Calculated properties

HSE06-D3(BJ)//r2SCAN+rVV10 gives trichloro(propyl)silane adsorbed on methylated amorphous SiO2 as a model for SiOCH, with 2.8 Si–CH3 nm⁻² and 1.4 OH nm⁻² (1.45 nm² of surface per supercell) (remark: not checked against measurements; one patch of a glass that a learned potential made; the slab may have a lower form) a molecular adsorption energy (negative if bound) of -0.81 eV.